Calculated properties

bilayer of WSiGeN4 (N-Si-N-W-N-Ge-N from the bottom) on MoSi2N4 in AbBcBbA BcCaCcB stacking, atomic planes listed from the bottom, A/B/C for anions, layers strained to share one in-plane unit cell by LDA (remark: not checked against measurements) -> valence band maximum with respect to the top-surface vacuum level -5.794 eV, EC − E_vac,top -4.320 eV